Calculated properties

Compound; Space group; Case; Functional; Result
(001) TiNb4C4 surface; I4/m; -; r2SCAN; adsorption energy E_ads of O at the r2SCAN level -2.459 eV
(100) Y2Ru5Ga9 surface; I4/mmm; slab: large; r2SCAN; adsorption energy E_ads of O at the r2SCAN level -1.17 eV
YCu6O8; Fm-3m; (111) surface; r2SCAN; "adsorption energy E_ads of O at the r2SCAN level 2.65 eV; r2SCAN E_ad(OH) 0.44 eV; difference in adsorption energy (O minus OH) at the r2SCAN level 2.22 eV"
(001) LaZrIr surface; P4/nmm; -; r2SCAN; "adsorption energy E_ads of O at the r2SCAN level -2.20 eV; adsorption energy E_ads of N at the r2SCAN level -1.81 eV; difference in adsorption energies (N minus O) at the r²SCAN level 0.391 eV"
(001) Fe4Al3 surface; I4/mmm; -; r2SCAN; adsorption energy E_ads of O at the r2SCAN level -1.232 eV
(001) Ni3Sn surface; Pmmn; slab: large; r2SCAN; adsorption energy E_ads of O at the r2SCAN level 0.33 eV
(110) Mg2CrRh5B2 surface; P4/mbm; slab: large; r2SCAN; "adsorption energy E_ads of O at the r2SCAN level -1.36 eV; r2SCAN E_ad(CO) -1.97 eV; difference in adsorption energy (O minus CO) at the r2SCAN level 0.612 eV"
(110) Ti2MoIn surface; P4/mmm; slab: large; r2SCAN; adsorption energy E_ads of O at the r2SCAN level -3.106 eV
L12 FePd3; Pm-3m; (111) surface, slab: large; r2SCAN; "adsorption energy E_ads of O at the r2SCAN level 0.51 eV; r2SCAN E_ad(CO) -1.49 eV; difference in adsorption energy (O minus CO) at the r2SCAN level 1.995 eV"
(10-10) ZnMoN2 surface; P6_3mc; -; r2SCAN; adsorption energy E_ads of O at the r2SCAN level -1.942 eV
Pd2In; Pnma; (210) surface; r2SCAN; "adsorption energy E_ads of O at the r2SCAN level 1.072 eV; r2SCAN E_ad(OOH) 3.53 eV; difference in adsorption energy (O minus OOH) at the r2SCAN level -2.46 eV"
(100) Th6Mn23-type Y6Fe23 surface; -; -; r2SCAN; adsorption energy E_ads of O at the r2SCAN level -3.143 eV